Simulation summary

At the r2SCAN+rVV10 level, one He atom in amorphous Si40O40N18C10H14 cell representing SiOCN with 11 at.% H (saddle point at one cell's bottleneck, ring of 9 Si + 6 N + 3 O, center 1.66 Å from the closest atom of the pristine glass, closest contact d(He–H) = 1.85 Å) (remark: the glass is a bond-switching model) shows a net Bader charge of the helium atom of -0.02 e, a largest atomic displacement u_max (glass atoms only) of 0.25 Å and an energy cost of deforming the glass of 0.03 eV.
At the DFT-PBEsol level, the band of the O-H stretch of weakly hydrogen-bonded OH bonded to Si (one mode per cell) at the reacting site after the step O-H* + SiMe3(NMe2) → O-SiMe3* + HNMe2 on (0001)-oriented SiC (4H polytype) with one OH bonded to each uppermost silicon atom (lateral cell size 1.0 nm²) (remark: not checked against measurements; an idealized termination; the product may have lower forms; rough, from few k-points) shows a sum of the two in-plane components of the infrared intensity per cell of 240 km/mol.
According to DFT (r2SCAN), an O atom (bonded to 2 In and 1 Ga; to 2 In, 1 Ga and 1 Zn without the defect; 2.92 Å from the defect) at an O vacancy (charge 0; the missing O was bonded to 3 In; nearest metals In at 1.7 Å, In at 2.1 Å, In at 2.4 Å, Ga at 2.9 Å and Ga at 3.5 Å) in non-crystalline InGaZnO4 formed by cooling at 3 kelvin per picosecond (remark: such values missed their lab check; a learned potential made the glass) has a ¹⁷O quadrupolar coupling constant C_Q of 3.39 MHz and an EFG asymmetry parameter η of 0.04.
At the rev-vdW-DF2 level, O2* → 2 O* on Ir(211) (remark: this method missed its lab check; it probably has a faster way to split) shows an ETS − EIS, with the adsorbed reactant as initial state of 0.01 eV and an apparent activation barrier, referenced to the gas-phase reactant of -2.56 eV.
At the HSE06 on r2SCAN geometries level, an O atom (bonded to 2 Ga and 1 Zn; 3.29 Å from the defect) at an O vacancy (charge +2; the missing O was bonded to 2 Ga and 1 Zn; nearest metals Zn at 2.7 Å, Ga at 2.7 Å, Ga at 3.1 Å, Zn at 3.7 Å and Ga at 3.8 Å) in amorphous Ga-Zn-O with Ga:Zn = 1:1 (remark: such values missed their lab check; a learned potential made the glass) shows a ¹⁷O quadrupolar coupling constant C_Q of 6.54 MHz.
According to DFT-PBEsol, interstitial N at the coincidence interface of tetragonal MoSi2(110) with bcc Ta(110) (one solute atom per 1.06 nm², matched at 3:7 surface cells, rotated by 24.7°, Ta strained by 1.4% and -3.1%) (remark: the same calculation in r2SCAN missed its lab check; an idealized interface, with no sites tried inside the Ta; the conductor would break within itself first) has a change in Griffith work of interfacial separation per solute atom (Rice-Wang, negative if embrittling), solute on the MoSi2 fracture surface of 0.91 eV.
At the RPBE + Boltzmann transport with electron-phonon scattering level, γ-MgAgSb (remark: the same calculation in r2SCAN missed its lab check; without dispersion, so weakly bound layers or chains may lie too far apart) shows an electron-phonon resistivity ρe-ph at T = 295 K of 31.3 micro-ohm cm and a λ_mfp at 295 K, from ρλ/ρe-ph of 11.8 nm.
According to r2SCAN+rVV10, Ti on Mo's site beside an adatom of H in free-standing monolayer 2H-MoTe2 (remark: the same atoms are lower as another defect; not checked against measurements) has a formation energy when neutral (from hcp Ti, H2 gas and bcc Mo) of -0.14 eV.
At the r2SCAN+rVV10//rev-vdW-DF2 level, the reaction SiF4(a) → SiF3(a) + F(a) on δ-Ni2Si(100), Ni termination, b < a < c axis convention (remark: not checked against measurements) shows a ΔEr (each adsorbed species calculated separately) of -0.15 eV.
At the rev-vdW-DF2 level, N(CH3)2 adsorbed on N-terminated ε-TaN(10-11) (remark: this method missed its lab check) shows a formation energy w.r.t. CH4(g) + NH3(g) + H2(g) of 0.05 eV.
At the CCSD(T)//ωB97X-D3(BJ) level, gaseous MoOBr3 (name: tribromooxomolybdenum) (remark: not checked against measurements) shows a vertical IP of 8.47 eV, an adiabatic IE of 8.31 eV, a vertical electron affinity of 2.67 eV, an electron affinity (adiabatic) of 3.19 eV and a VDE (anion) of 3.45 eV.
At the DFT-PBEsol level, the jump of one solute Ga atom into a neighboring Au vacancy in Au (space group Fm-3m) (hop length 2.92 Å, hop vector (0, 0.5, 0.5) in units of the lattice vectors a, b, c) (remark: not checked against measurements) shows a migration energy Em of 0.20 eV.
According to r2SCAN+rVV10, HCl on the clean rutile TiO2(110) surface (coverage 0.87 per nm², reacted: split into Cl (on Ti) and H (on O), 1 Cl-H bond opened) has a non-local dispersion part of the adsorption energy of -0.19 eV.
According to PW6B95-D3(BJ)//ωB97X-D3(BJ), the gas-phase reaction Hf(CH3O)3Cp + C6H5OH → Hf(OC6H5)(CH3O)2Cp + CH3OH (second reactant: a molecular model of a phenolic hydroxyl; surface modeled: an oxidised carbon mask, or a resist) (remark: not checked against measurements) has a H(products) − H(reactants) at 298 K of -11.9 kJ mol⁻¹.
According to scalar-relativistic r2SCAN, a pair of neutral N and Se atoms in vacuum (pair potential normalized to the Coulomb repulsion of the bare nuclei, lowest electronic state obtained) (remark: not checked against measurements) has a screening function at r = 0.125 Å of 0.409, a screening function at r = 0.15 Å of 0.353, a screening function at r = 0.2 Å of 0.269, a screening function at r = 0.25 Å of 0.214, a screening function at r = 0.3 Å of 0.175 and a screening function at r = 0.35 Å of 0.140.
At the PBE0-D3(BJ)//ωB97X-D3(BJ) level, the gas-phase ion-pair formation e⁻ + CoCl2(PMe3) → CoCl(PMe3)⁺ + Cl⁻ + e⁻ (remark: not checked against measurements) shows a 0 K thermochemical threshold energy of 7.01 eV.
According to transition-state theory on optB88-vdW//r2SCAN+rVV10 (no better than guessing on published processes), the initial uptake of bis(ethylcyclopentadienyl)ruthenium after the inhibitor butylamine (100 Pa; a full layer wherever it stays) on bare Ru(0001) versus amorphous Si3N4 with 4.3 NH2 and 4.3 NH per nm² (precursor at 10 Pa) (remark: r2SCAN+rVV10 missed its lab check on sticking probabilities; first steps on ideal surfaces, not a film's selectivity; one patch of a glass that a learned potential made; the slab has a lower form; this approach missed its lab check on selectivity; uptake on Ru(0001) is rough; uptake on Si3N4 is rough) has a log10 uptake rate on Ru(0001) minus log10 uptake rate on Si3N4 at 250 °C of 9.8 and a log10 uptake rate on Ru(0001) minus log10 uptake rate on Si3N4 at 350 °C of 9.8.
At the rev-vdW-DF2 with HSE06 band edges level, a tungsten-on-aluminum substitution in YAl3N4 (space group Cm) (chemically ordered alloy, 2a site, 4 N neighbors, mean bond length 1.96 Å, elemental reservoirs) (remark: not checked against measurements) shows a formation energy for EF in the middle of the band gap of 3.12 eV and a most stable charge state with the Fermi level at midgap of 2 e.
At the DFT (r2SCAN) level, an La atom inserted into amorphous La2O3 (q = +3, cell-to-cell mean) (remark: not checked against measurements; a learned potential made the glass; a saddle is unconfirmed; may be too low, as a lower state was found; a lower path may be missing) shows a migration energy barrier to a distance of 10 Å, referenced to the lowest site of 5.69 eV.
According to RPBE//rev-vdW-DF2, the surface reaction between N(CH3)2* and CH3OH* giving HN(CH3)2* and CH3O* on molybdenum (321) has a reaction barrier referenced to the separately adsorbed reactants of 0.45 eV.
At the RPBE//r2SCAN+rVV10 level, a neutral As atom on P's site in adsorbate-free InP(001) in the 2×4 mixed-dimer structure (2.77 nm² slab cell) (remark: r2SCAN+rVV10 missed its lab check) shows a segregation energy from the seventh atomic layer to the top atomic layer (negative if favourable) of -0.29 eV, a segregation energy from the seventh atomic layer to the third atomic layer (negative if favourable) of -0.10 eV and a segregation energy from the seventh atomic layer to the fifth atomic layer (negative if favourable) of -0.02 eV.
According to ωB97M-V//ωB97X-D3(BJ), the gas-phase dissociative electron attachment e⁻ + iBu → C3H6 + CH3⁻ (parent molecule: isobutyl radical) (remark: not checked against measurements) has a 0 K thermochemical threshold energy of 0.87 eV.
According to DFT (r2SCAN), SrCo2Al9 (space group P6/mmm) (r²SCAN geometry) has a ⟨vF⟩ of 7.61 ×10⁵ m/s.
At the r2SCAN+rVV10 level, Si(nPr)Cl3 adsorbed on W(110), with half a layer of O in threefold hollows (2×1) (coverage 0.88 × 10¹⁴ cm⁻², molecular state) (remark: at best metastable, as a reacted form is lower in r2SCAN+rVV10) shows an E_def,surf of 0.01 eV, an E_def(adsorbate) of 0.03 eV, an adsorbate-slab interaction energy, excluding deformation energies of -0.82 eV and a non-local dispersion part of the adsorption energy of -0.59 eV.